Computed values

Task: estimate the ωB97M-V//ωB97X-D3(BJ) result for the oxo-transfer reaction RhCl(PF3)2 + N2O → RhOCl(PF3)2 + N2 in the gas phase (remark: this method missed its lab check on activation energies; a lower saddle may exist; part of the path wasn't followed, so the barrier may be higher; a far lower saddle may exist).
Answer: transition-state enthalpy at 298 K (relative to the separated reactants, triplet path) 162.9 kJ/mol

Q: What does DD-PBE0 on HSE06 geometries give for scandium on the hafnium site in HfZrO4 in Pc, no. 7 (polar orthorhombic phase, Hf and Zr in alternate (001) planes, charge 0, spin 1/2, about C1 symmetry, nucleus: Sc with 7 O at 2.11 to 2.32 Å, part of the defect, 2.16 Å from the atom with the most spin) (remark: not checked against measurements; a lower, rearranged state exists)?
A: The quadrupole coupling eQVzz/h of ⁴⁵Sc is 9.02 MHz.

Q: What does r2SCAN molecular dynamics give for one impact of a neutral 25 eV F atom on bare (-111)-oriented monoclinic HfO2 surface (incident along the normal, aimed at a point 0.1 Å from the highest Hf atom, on a line that passes 1.69 Å from O at the top and 0.10 Å from Hf 0.9 Å below the top, slab at 0 K, depths below the host's highest atom, negative above it) (remark: the pseudopotentials make the closest collision's repulsion too high; the total energy wasn't well conserved; one trajectory, not a mean)?
A: The gain in potential energy (at 0.6 fs) is -0.18 eV, the gain in potential energy (at 4.5 fs) is -0.34 eV, the gain in potential energy (at 8.4 fs) is -0.85 eV, the gain in potential energy (at 12.3 fs) is -1.62 eV, the gain in potential energy (at 16.2 fs) is 6.53 eV and the gain in potential energy (at 23.9 fs) is -0.77 eV.

Task: estimate the HSE06 ΔSCF on r2SCAN+rVV10 geometries result for a surface Si atom (bonded to H, Si and Ge, and to S of the adsorbate; 0.1 Å above the adsorbate-free surface's top heavy atom) beside adsorbed atomic S on H/Si0.5Ge0.5(100)-(2×1) with two H per dimer, one on each atom (coverage 0.82 per nm²) (remark: its lab check passed, but had no case like this; one random arrangement of the alloy; a bond of the surface opens).
Answer: core-level Si 2p3/2 binding energy (from the vacuum level of the adsorbate-free surface, calibrated to one measured line) 104.70 eV and core-level Si 2p3/2 binding-energy shift (relative to the substrate's own line) 0.70 eV